We ran OFR2 on a neutral Au vacancy (6-fold site) in Au7AgGa2Sb2 in I4/mmm, no. 139 (24-atom simulation cell) and found that its density of states within about 0.4 eV of the Fermi energy is 0.423 states/eV per atom.
We ran r2SCAN+SOC on HfRhSi in Pnma, no. 62 and found that its density of states within about 0.4 eV of the Fermi energy is 0.577 states/eV per atom.
We ran DFT-HSE06 on Ca3Pd4Sn2 in C2/m, no. 12 (remark: doubtful) and found that its density of states within about 0.4 eV of the Fermi energy is 0.360 states/eV per atom.
When MoW5Fe2S8 in P1 is calculated with DFT-PBEsol, the density of states within about 0.4 eV of the Fermi energy is 0.494 states/eV per atom, the spin polarization around the Fermi energy is -16.83 %, the largest local spin magnetic moment μ_spin is 2.778 Bohr magnetons and the formation energy referenced to the P-1 phases of Mo3FeS4 and W3FeS4 is -3.364 meV atom⁻¹.
We ran DFT-r2SCAN on Sb at the Ge position in Mg2AgGeTe4 in I-42m, no. 121 (1 of 5 replaced) and found that its density of states within about 0.4 eV of the Fermi energy is 0.263 states/eV per atom.
When Mo at the Ti position in Ti2CrZn in P4/mmm, no. 123 (1 of 16 replaced) is calculated with r2SCAN+SOC, the density of states within about 0.4 eV of the Fermi energy is 0.913 states/eV per atom.
When Ca2MgZn4Al3 in P-4m2, no. 115 is calculated with rev-vdW-DF2, the density of states within about 0.4 eV of the Fermi energy is 0.427 states/eV per atom.
We ran MS0 on F at the N position (next to 6 Mo) in NbMo2CrN4 in P3m1, no. 156 (1 of 16 replaced) and found that its density of states within about 0.4 eV of the Fermi energy is 0.534 states/eV per atom.
We ran mBEEF on neutral interstitial O in SrZn3Ga in I4mm, no. 107 (25-atom simulation cell) and found that its density of states within about 0.4 eV of the Fermi energy is 0.334 states/eV per atom.
When Sb at the Sn position (next to 4 Hf, 4 Nb and 1 Zr) in HfZrNb2Sn2 in I4mm, no. 107 (1 of 10 replaced) is calculated with r2SCAN+rVV10+SOC, the density of states within about 0.4 eV of the Fermi energy is 0.496 states/eV per atom.
When Nb2Mn2Ni2AlGa in P-4m2, no. 115 is calculated with r2SCAN-L, the density of states within about 0.4 eV of the Fermi energy is 0.807 states/eV per atom.
When a neutral Au vacancy (site 2 of 3) in MnAu3 in Fmmm, no. 69 (32-atom simulation cell) is calculated with DFT-PBEsol, the density of states within about 0.4 eV of the Fermi energy is 0.411 states/eV per atom, the total magnetic moment per cell is 0.000 Bohr magnetons and the largest local spin magnetic moment μ_spin is 4.193 Bohr magnetons.
We ran DFT (LDA) on CaYAgIn in F-43m, no. 216 and found that its density of states within about 0.4 eV of the Fermi energy is 0.573 states/eV per atom.
We ran rMS-RPBEl on neutral antisite Y on the Zr sublattice in YZrMo4 in F-43m, no. 216 (24-atom simulation cell) and found that its density of states within about 0.4 eV of the Fermi energy is 0.935 states/eV per atom.
When MnCu2Al Heusler alloy in Fm-3m is calculated with DFT-PBEsol, the density of states within about 0.4 eV of the Fermi energy is 0.380 states/eV per atom, the spin polarization around the Fermi energy is -11.03 % and the largest local spin magnetic moment μ_spin is 3.357 Bohr magnetons. Experiment gives it an ordered moment of 4 μB (Heusler, for Mn).
We ran DFT-r2SCAN on a neutral Zn-on-Ag antisite in BaAgZn2 in R-3m (32-atom cell) and found that its density of states within about 0.4 eV of the Fermi energy is 0.625 states/eV per atom.
When N at the B position in YIr3B2 in P6/mmm, no. 191 (1 of 12 replaced) is calculated with DFT-PBEsol, the density of states within about 0.4 eV of the Fermi energy is 0.335 states/eV per atom.
We ran DFT-r2SCAN on a neutral Te vacancy (site 1 of 2) in Sc8Si3Te4Se in R-3m, no. 166 (32-atom simulation cell) and found that its density of states within about 0.4 eV of the Fermi energy is 0.389 states/eV per atom.
We ran DFT-PBEsol on Ge substituting for Ga (9-fold site) in Y4PtGa12 in Im-3m (1 in 24) (remark: doubtful) and found that its density of states within about 0.4 eV of the Fermi energy is 0.294 states/eV per atom.
We ran WC on Ni2CuBi4 in P2_1/m, no. 11 and found that its density of states within about 0.4 eV of the Fermi energy is 0.405 states/eV per atom.
When ScTi3Fe8 in R3m, no. 160 is calculated with DFT-PBEsol (remark: doubtful), the density of states within about 0.4 eV of the Fermi energy is 1.057 states/eV per atom, the spin polarization around the Fermi energy is -10.19 % and the largest local spin magnetic moment μ_spin is 1.670 Bohr magnetons.
We ran DFT-r2SCAN on Mg at the Pt position in Ti3Pt in Pm-3n, no. 223 (1 of 8 replaced) and found that its density of states within about 0.4 eV of the Fermi energy is 1.160 states/eV per atom.
When YV2Pd9 in P4/mmm, no. 123 is calculated with r2SCAN+D3(BJ)-ATM, the density of states within about 0.4 eV of the Fermi energy is 0.722 states/eV per atom, the spin polarization around the Fermi energy is 42.71 % and the largest local spin magnetic moment μ_spin is 1.620 Bohr magnetons.
We ran DFT-HSE06 on La substituting for Sc (site 1 of 2) in Sc4InSnC2 in P-6m2 (1 in 16) and found that its density of states within about 0.4 eV of the Fermi energy is 0.245 states/eV per atom.
When BaCu3O4 in Pm-3n, no. 223 is calculated with DFT-r2SCAN, the density of states within about 0.4 eV of the Fermi energy is 0.515 states/eV per atom.
When LaY2In6 in P6/mmm, no. 191 is calculated with DFT-HSE06, the density of states within about 0.4 eV of the Fermi energy is 0.370 states/eV per atom.
We ran DFT-r2SCAN on neutral antisite Cu on the Zr sublattice in ZrCu4Zn in F-43m, no. 216 (24-atom simulation cell) and found that its density of states within about 0.4 eV of the Fermi energy is 0.434 states/eV per atom.
We ran DFT (LDA) on W substituting for Ta in Ti3Ta2NbRu6 in P-3m1 (1 in 8) and found that its density of states within about 0.4 eV of the Fermi energy is 1.100 states/eV per atom.
When Sr2Al3Sn in R-3m, no. 166 is calculated with DFT-r2SCAN, the density of states within about 0.4 eV of the Fermi energy is 0.385 states/eV per atom.
We ran DFT-HSE06 on S substituting for P in Ta3AsP2 in P-6m2 (1 in 8) and found that its density of states within about 0.4 eV of the Fermi energy is 0.144 states/eV per atom.
When La at the Ca position (next to 8 Ag) in Ca3Ag2Ga in P4/mmm, no. 123 (x_La = 3.7%) is calculated with DFT-HSE06, the density of states within about 0.4 eV of the Fermi energy is 0.525 states/eV per atom.
We ran DFT-HSE06 on MgWSe4 in P2/c, no. 13 and found that its density of states within about 0.4 eV of the Fermi energy is 0.116 states/eV per atom.